First-principles data

monoclinic HfTi2GeO8 (space group Pm, #6), neutral point defect H_i, supercell of 24 atoms | PBEsol+SOC (remark: doubtful) | total spin magnetic moment of the cell: 0.999 μ_B | largest local magnetic moment (spin contribution): 0.282 μ_B
trigonal TiCoGe (space group P31m, #157), point defect Pd_Ge (next to 3 Co and 6 Ti), 1/9 substitution | PBEsol+SOC | density of states within about 0.4 eV of the Fermi energy: 0.788 states/eV per atom | total spin magnetic moment of the cell: 6.138 μ_B | largest local magnetic moment (spin contribution): 1.005 μ_B | magnitude of the largest atomic orbital magnetic moment: 0.044 μ_B
cubic NbFe2In(110) surface (space group Fm-3m, #225), 8.6 Å thick film | PET-OMat-S (machine-learned potential) | surface energy σ: 1.78 J/m^2
HfTi7C2N2 (space group Pmm2), neutral C vacancy (site 1 of 2), 36-atom cell, from the pure elements | DFT-r2SCAN | formation energy: 2.90 eV